DFT results

| Crystal | Space group | Method | Remark | E_f [eV atom⁻¹] | observed |
|---|---|---|---|---|---|
| CsPbCl2Br | P4/mbm | HSE06 hybrid DFT | - | -1.57 | - |
| monoclinic AgBrCl | Cm | rVV10 | - | -0.52 | - |
| orthorhombic LuCuPbSe3 | Cmcm | DFT (PBEsol) | - | -0.97 | - |
| hexagonal Zr3CoNi2Al3 | P-62m | DFT (PBEsol) | - | -0.63 | - |
| tetragonal Mg5Pd4In4 | I4/m | r2SCAN meta-GGA | - | -0.46 | - |
| monoclinic USeO5 | P2_1/m | r²SCAN+D3(BJ) | - | -2.21 | formation enthalpy = -1522 kJ/mol (298.15 K) |
| orthorhombic ordered In0.75Ga0.25As | Amm2 | r2SCAN meta-GGA | - | -0.32 | - |
| tetragonal K3InBr4 | I4/mmm | DFT-LDA | doubtful: it includes the strain energy of another functional's geometry | -1.75 | - |